Calculated properties

Q: What does DFT (r2SCAN) give for AlIn5P4Sb2 [Cm]?
A: The mean distance from the Al site to its 4 nearest neighbours is 2.485 Å.

Q: What does DFT (r2SCAN) give for In2AlPAs2 [Pm]?
A: The mean distance from the Al site to its 4 nearest neighbours is 2.479 Å.

Task: estimate the DFT (r2SCAN) result for In2AlP2As [Cm].
Answer: mean distance from the Al site to its 4 nearest neighbours 2.412 Å

Q: What does r2SCAN+D3(BJ) give for Al2Se3S2 [Cm]?
A: The mean distance from the Al site to its 4 nearest neighbours is 2.355 Å.

Q: What does DFT (r2SCAN) give for Al2TaC2 [C2/c]?
A: The mean distance from the Al site to its 4 nearest neighbours is 2.132 Å.

Q: What does DFT (r2SCAN) give for Al4BAs3Sb2 [Cm]?
A: The mean distance from the Al site to its 4 nearest neighbours is 2.520 Å.